First-principles data

Q: What does r²SCAN+rVV10 give for FeNbSe4 (Cm)?
A: The D(EF) is 0.240 states/eV per atom.

Task: estimate the LDA result for an ultrathin sheet of Se4 Sn1 V1 (P2/m) (1L) (remark: doubtful: it includes the strain energy of another functional's geometry).
Answer: formation energy -0.39 eV atom⁻¹

Task: estimate the PBEsol result for the (110) CuAu-type NaBi surface (14.4 Å slab) (remark: doubtful).
Answer: D(E) averaged from about 0.2 eV below to about 0.2 eV above EF 0.435 states/eV per atom

Q: What does LAK give for the (010) surface of monoclinic HfO2 (P21/c) (7.7 Å film)?
A: The ionization potential (IP) is 4.02 eV.

Q: What does PBEsol give for Hf1 O16 Ti6 Zr1 (Pmmm)?
A: The hole conductivity effective mass (directional harmonic mean) is 2.345 m0.

Q: What does PBEsol give for a neutral missing arsenic atom in As1 La1 Te1 (Pnma) (24-atom host supercell, chemical potentials taken from the elemental phases)?
A: The energy of formation is 1.67 eV.

Q: What does PBE+D3(BJ) give for a sheet of PtS2 (P-3m1) (1 layer)?
A: The cleaving energy is 0.58 J/m^2.

Task: estimate the PBEsol result for La1 Lu5 O12 Sc2 (Cm) (remark: doubtful).
Answer: hole conductivity effective mass (directional harmonic mean) 2.313 m0

Task: estimate the PBEsol result for a selenium atom occupying an iodine lattice site in rock-salt CsI (1-in-16 replacement).
Answer: cell length a 7.622 Å, mean dopant–neighbour distance over the 6 closest atoms 3.728 Å and relative change in mean atomic volume -0.924 %

Q: What does MS2 give for Al2 Ru3 Ti1 (P-3m1)?
A: The D(E) averaged from about 0.4 eV below to about 0.4 eV above EF is 0.571 states/eV per atom.

Q: What does PBE give for a neutral Ge-on-Si antisite (site 1 of 2) in Ge2Si3O10 (C2) (30-atom cell)?
A: The average outward displacement of the defect's nearest neighbors is 0.073 Å and the largest displacement of a host atom is 0.533 Å.

Task: estimate the PBE result for the (100) surface of C49 TiSi2 (Cmcm) (3.5 Å film).
Answer: D(E) averaged from about 0.2 eV below to about 0.2 eV above EF 1.164 states/eV per atom

Task: estimate the GFN1-xTB (tight binding) result for Al4 As1 P3 (Pm-3m).
Answer: volume per atom 17.0 A^3/atom

Q: What does r2SCAN give for the (10-10) NiAs-type MgTe surface (P63/mmc) (18.1 Å slab)?
A: The electron affinity (EA) is 4.30 eV.

Q: What does PBE+D3(BJ) give for an ultrathin sheet of Cu1 O2 Sn1 (P4mm) (thickness of 2 layers) (remark: doubtful)?
A: The D(E) averaged from about 0.2 eV below to about 0.2 eV above EF is 0.274 states/eV per atom.

Task: estimate the LDA result for the (001) surface of MnFe2Ni3 (P2/m) (6.1 Å film).
Answer: vacuum work function 4.92 eV

Task: estimate the GW (G₀W₀@PBE) result for Li2 Na1 Sb1 (P63mc).
Answer: calculated energy gap 1.42 eV

Task: estimate the r2SCAN result for neutral antisite niobium on the titanium sublattice in Nb1 Si4 Ti1 (Amm2) (30-atom supercell).
Answer: D(E) averaged from about 0.4 eV below to about 0.4 eV above EF 0.384 states/eV per atom

Task: estimate the PBEsol result for neutral interstitial oxygen in C2 Nb1 Ti1 (P4/mmm) (32-atom supercell).
Answer: largest displacement of a host atom 0.293 Å

Q: What does r2SCAN give for a neutral missing bismuth atom in Al2 Bi1 O6 Sc1 (R3) (40-atom supercell)?
A: The average outward displacement of the defect's nearest neighbors is 0.082 Å and the largest displacement of a host atom is 0.203 Å.

Q: What does optB88-vdW give for a tantalum atom occupying a tungsten lattice site in Mo2 Si4 W1 Zr1 (Pmm2) (1-in-4 replacement) (remark: doubtful: it includes the strain energy of another functional's geometry)?
A: The substitution energy E_sub is -0.43 eV.

Task: estimate the LDA result for the (001) Co4 Cu1 surface (Immm) (6.1 Å slab).
Answer: calculated energy gap 0.00 eV

Q: What does PBE give for Cd1 Te5 Zn4 (I-4m2)?
A: The calculated minimum direct energy gap is 0.929 eV.

Task: estimate the PBE+D3(BJ) result for an ultrathin sheet of S1 Se1 W1 (C2/m) (1L).
Answer: cleaving energy 0.56 J/m^2

Q: What does PBE give for the (11-20) surface of TaInS2 (P-6m2) (8.3 Å film)?
A: The vacuum work function is 4.15 eV.

Task: estimate the PBEsol result for the (11-20) As2 Be1 Ge1 surface (R3m) (5.7 Å slab).
Answer: mean nearest-neighbour distance 2.279 Å, film thickness t from the outermost nuclear positions 4.277 Å and minimum interatomic distance 2.187 Å

Q: What does PBE+D3(BJ) give for 1T-HfSe2?
A: The formation energy is -1.34 eV atom⁻¹.

Q: What does r²SCAN+rVV10 give for a sheet of Nb2STe3?
A: The D(E) averaged from about 0.4 eV below to about 0.4 eV above EF is 0.602 states/eV per atom.

Task: estimate the r2SCAN result for Al2 As3 Ga2 P1 (Amm2).
Answer: calculated energy gap 1.57 eV

Task: estimate the r2SCAN result for Zr4Ni3PdSn4 (P-43m).
Answer: electron effective mass 0.55 m0

Task: estimate the PBE result for ScAl3N4 (Pm-3m).
Answer: bulk modulus B0 228 GPa

Task: estimate the PBEsol result for Sb4 Sr3 Zn4 (Immm).
Answer: formation energy -0.49 eV atom⁻¹